| Crystal | Symmetry | System | Method | Result |
|---|---|---|---|---|
| Y2CN2O2 | P-3m1 | +1.5% biaxial strain parallel to (0001) | HSE06 hybrid DFT | calculated band gap 5.02 eV |
| Hf2Mg2AsP3 | Pm | - | PET-OMat-S (machine-learned potential) | formation enthalpy -0.87 eV per atom |